Simulation summary

rev-vdW-DF2 predicts that Ge1 Mn4 Ru2 Si1 [P-4m2] (remark: doubtful: the average over energy may be far from the value at the Fermi level itself, and can even change the other way) has an electron spin polarization in an energy window around E_F of 70.82 %.
DFT-PBEsol predicts that O'3-NaNiO2 [C2/m] (remark: doubtful: two programs disagree under PBEsol) has an electron spin polarization in an energy window around E_F of 65.31 %.
DFT-PBEsol gives L11 NiCu(10-10) [R-3m] (5.0 Å thick layer) (remark: doubtful) an electron spin polarization in an energy window around E_F of -28.43 %.
DFT-PBEsol predicts that a neutral O vacancy (next to 1 Hf, 1 Ti and 1 V) in HfTi2VO8 [Cmmm] (24-atom cell) (remark: doubtful) has an electron spin polarization in an energy window around E_F of 80.63 %.
WC predicts that the (111) surface of L12 Ni3Fe [Pm-3m] (8.0 Å film) (remark: doubtful) has an electron spin polarization in an energy window around E_F of -65.62 %.
DFT-PBE gives Co2 Fe3 Ni1(1 1 0) [P4/mmm] (6.1 Å thick layer) (remark: doubtful) an electron spin polarization in an energy window around E_F of -52.35 %.
DFT-r2SCAN predicts that the (100) surface of NiFe [C2] (6.0 Å film) (remark: doubtful) has an electron spin polarization in an energy window around E_F of -70.34 %.
vdW-DF-cx predicts that a substitutional Ti impurity at the Zr site (Ti_{Zr}) in Hf1 N3 V1 Zr1 [P3m1] (1/4 substitution) has an electron spin polarization in an energy window around E_F of 2.12 %, a M_tot per cell of 0.465 μ_B and a maximum local spin moment of 0.762 μ_B.
DFT-PBE gives As1 Fe1 Li1(1 0 0) [P4/nmm] (5.7 Å thick layer) an electron spin polarization in an energy window around E_F of -23.79 % and a maximum local spin moment of 1.827 μ_B.
DFT-PBE gives bcc Fe(1 1 0) (6.0 Å thick layer) (remark: doubtful) an electron spin polarization in an energy window around E_F of -48.54 %.
DFT-PBEsol gives the (111) surface of CuNi3 [Pm-3m] (6.0 Å film) an electron spin polarization in an energy window around E_F of -65.43 % and a maximum local spin moment of 0.658 μ_B.
DFT-PBE predicts that the (11-20) surface of CoAg [P-6m2] (9.3 Å film) (remark: doubtful) has an electron spin polarization in an energy window around E_F of -71.80 %.
DFT-PBEsol gives Mn3 Sn1(0001) [P6_3/mmc] (4.2 Å thick layer) (remark: doubtful) an electron spin polarization in an energy window around E_F of 13.38 % and a maximum local spin moment of 2.685 μ_B.
rSCAN predicts that a substitutional Co impurity at the Fe site (CoFe) in Heusler TiFe2Sn [Fm-3m] (dopant: Co, 25%) (remark: doubtful: the average over energy may be far from the value at the Fermi level itself, and can even change the other way) has an electron spin polarization in an energy window around E_F of -30.92 %.
WC gives L10 FePt(1 1 0) (7.6 Å thick layer) (remark: doubtful) an electron spin polarization in an energy window around E_F of -56.31 %.
r2SCAN+rVV10 predicts that beta-H2CoO2 has an electron spin polarization in an energy window around E_F of -100 % and a maximum local spin moment of 2.707 μ_B.
DFT-PBE gives CeRuPO [P4/nmm] an electron spin polarization in an energy window around E_F of 71.92 % and a maximum local spin moment of 0.580 μ_B.